Simulation summary

PBEsol run on KUCuS3 [Cmcm] finished: density of states N(E) averaged over approximately E_F ± 0.4 eV = 0.951 states/eV per atom, electron spin polarization in an energy window around E_F = 96.81 %, largest atomic spin magnetic moment = 1.971 μ_B
HSE12s run on Mo2CrRuN4 [P3m1], P3m1 order with 9% unlike pairs finished: density of states N(E) averaged over approximately E_F ± 0.4 eV = 0.505 states/eV per atom